{"compound": "Hf₂Au₃(101)", "space_group": "P4/nmm", "system": "10.2-Å-thick slab", "method": "hybrid DFT (HSE06)", "work function [eV]": 3.82}
{"compound": "TaSn2", "space_group": "Fddd", "system": "(100) surface, 8.4 Å film", "method": "r2SCAN+D3(BJ)-ATM", "work function [eV]": 4.17}